Calculated properties

V_O-2H complex in a-InGaZnO with In:Ga:Zn = 1:2:1 by HISS (remark: a learned potential made the glass; not checked against measurements) → between-site standard deviation of the minimum single-jump migration energy Em for going from two H on metal atoms to one on metal and one in an OH group at charge 0 0.28 eV, σ of the lowest single-hop Em over sites (H transfer from metal to metal, charge 0) 0.44 eV
single H atom trapped in an O vacancy in low-density amorphous InGaZnO4 (5.24 g cm⁻³) by HSE06 (relaxed in HSE06) (remark: a learned potential made the glass; not checked against measurements) → standard deviation over sites of the lowest single-hop barrier, charge +1, from H on metal to a hydroxyl 0.28 eV, σ of the lowest single-hop Em over sites (H transfer from metal to metal, charge +1) 0.72 eV
an O vacancy holding two H in amorphous Ga-Zn oxide (Ga:Zn = 5:1) by DD-PBE0 (remark: a learned potential made the glass; not checked against measurements) → σ of the lowest single-hop Em over sites (H transfer from metal to metal, charge 0) 0.28 eV, between-site standard deviation of the minimum single-jump migration energy Em for going from two H on metal atoms to one on metal and one in an OH group at charge 0 0.29 eV, between-site standard deviation of the lowest one-step barrier height ΔE‡ for converting a pair of M–H species to H2 (net charge 0) 0.28 eV
interstitial H in amorphous In-Ga-Zn-O with an In:Ga:Zn atomic ratio of 4:1:1 by HSE (remark: a learned potential made the glass; not checked against measurements; in r2SCAN it would probably ionise first at some sites) → σ of the lowest single-hop Em over sites (H transfer from metal to metal, charge -1) 0.37 eV
interstitial H in amorphous Ga-Zn oxide (Ga:Zn = 1:1) by HISS (remark: a learned potential made the glass; not checked against measurements; in r2SCAN it would probably ionise first at some sites) → σ of the lowest single-hop Em over sites (H transfer from metal to metal, charge -1) 0.47 eV
amorphous indium zinc oxide (In:Zn = 5:1 in atomic ratio) with interstitial hydrogen by DD-PBE0 (remark: a learned potential made the glass; not checked against measurements) → standard deviation among sites of the lowest single-hop oxygen-to-oxygen proton hopping barrier, charge state +1 0.29 eV
O vacancy that has trapped two H in amorphous In–Zn oxide of composition In:Zn = 1:1 by DD-PBE0 (remark: a learned potential made the glass; not checked against measurements; a larger cell would probably lower r2SCAN's barrier at most sites) → between-site standard deviation of the lowest one-step barrier height ΔE‡ for converting a pair of M–H species to H2 (net charge 0) 0.11 eV, between-site standard deviation of the minimum single-jump migration energy Em for going from two H on metal atoms to one on metal and one in an OH group at charge 0 0.64 eV
interstitial H in amorphous In-Ga-Zn-O with an In:Ga:Zn atomic ratio of 2:3:1 by DD-PBE0 (remark: a learned potential made the glass; not checked against measurements) → standard deviation among sites of the lowest single-hop oxygen-to-oxygen proton hopping barrier, charge state +1 0.28 eV